Calculated properties

* cubic Li2AgPb(110) slab [F-43m], film thickness 9.4 Å: PET-MAD-S 1.6 (machine-learned potential) specific surface energy 0.6 J/m2
* trigonal CoNiAs2(11-20) slab [P-3m1], film thickness 3.6 Å: SevenNet-l3i5 (machine-learned potential) specific surface energy 0.7 J/m2
* tetragonal AuPS4(100) slab [I-4], film thickness 6.6 Å: vdW-DF-cx (remark: doubtful: it includes the strain energy of another functional's geometry) specific surface energy -0.1 J/m2
* tetragonal AuInSn2(110) slab [P4/mmm], film thickness 9.7 Å: PET-OMat-S (machine-learned potential) specific surface energy 0.3 J/m2
* cubic ThPdSn(110) slab [F-43m], film thickness 14.2 Å: PET-OMat-S (machine-learned potential) specific surface energy 1.2 J/m2
* zinc-blende InSb(110) slab [F-43m], film thickness 13.8 Å: DFT (PBEsol) specific surface energy 0.4 J/m2
* orthorhombic PtPdSi2(010) slab [Pmc2_1], film thickness 18.0 Å: r2SCAN meta-GGA (remark: doubtful: it includes the strain energy of another functional's geometry) specific surface energy 2.1 J/m2
* monoclinic In6Al(110) slab [C2/m], film thickness 9.6 Å: PET-MAD-S 1.6 (machine-learned potential) specific surface energy 0.4 J/m2
* cubic AlFe2Si(110) slab [Fm-3m], film thickness 5.9 Å: DFT (PBEsol) (remark: doubtful) specific surface energy 2.5 J/m2
* LaRhSi3 [I4mm], (100) surface, 6.4 Å film: DFT (PBEsol) specific surface energy 1.4 J/m2
* rhombohedral Cd5STe4(11-20) slab [R3m], film thickness 6.7 Å: PET-OMAD-S (machine-learned potential) specific surface energy 0.3 J/m2
* wurtzite InN(10-10) slab [P6_3mc], film thickness 15.3 Å: CHGNet 0.3.0 (machine-learned potential) specific surface energy 0.6 J/m2
* fcc Cu(111) slab, film thickness 4.1 Å: EAM (force field) specific surface energy 1.2 J/m2; vs experimental value: Cu (Fm-3m): mean surface energy 1.6 J/m² (solid just below melting point, approximate)
* LiRuIn2 [Fm-3m], (110) surface, 11.4 Å film: DFT (PBE) (remark: doubtful: it includes the strain energy of another functional's geometry) specific surface energy 0.9 J/m2
* zinc-blende InP [F-43m], (110) surface, 12.6 Å film: revPBE (remark: doubtful: it includes the strain energy of another functional's geometry) specific surface energy 0.5 J/m2; vs experimental value: surface energy 0.86 J/m² ((110) face, fracture surface energy)
* rhombohedral HfZrC2(10-10) slab [R-3m], film thickness 3.8 Å: DFT (PBE) specific surface energy 2.7 J/m2
* rock-salt LiCl [Fm-3m], (001) surface, 10.3 Å film: DFT (PBE) specific surface energy 0.1 J/m2
* CuAl5 [P2/m], (001) surface, 20.0 Å film: DFT (PBE) (remark: doubtful: it includes the strain energy of another functional's geometry) specific surface energy 0.8 J/m2
* φ-AgIn2(101) slab, film thickness 11.1 Å: DFT-LDA (remark: doubtful: it includes the strain energy of another functional's geometry) specific surface energy 0.7 J/m2
* orthorhombic TiMo(100) slab [Cmmm], film thickness 7.9 Å: PBE+rVV10L (remark: doubtful: it includes the strain energy of another functional's geometry) specific surface energy 2.7 J/m2
* monoclinic LiAsSe2(110) slab [C2/m], film thickness 10.8 Å: r2SCAN meta-GGA (remark: doubtful: it includes the strain energy of another functional's geometry) specific surface energy 0.1 J/m2
* cubic Li3As(110) slab [Fm-3m], film thickness 19.5 Å: PBE+D3(BJ) (remark: doubtful: it includes the strain energy of another functional's geometry) specific surface energy 1.0 J/m2
* MnP-type PdSn(001) slab, film thickness 6.3 Å: r²SCAN+SOC (remark: doubtful: it includes the strain energy of another functional's geometry) specific surface energy 1.0 J/m2
* trigonal HgZnSeTe(11-20) slab [P3m1], film thickness 8.6 Å: r2SCAN meta-GGA specific surface energy 0.2 J/m2